First-principles data

We ran PET-OMat-S (machine-learned potential) on Nb2CIn MAX phase (remark: without LO-TO splitting) and found that its highest zone-center phonon is 623 cm-1. We ran DFT (PBE) on Ag2InSn (P-6m2) (+1.5% uniaxial strain along [0001]) and found that its mean transverse strain is -0.533 %.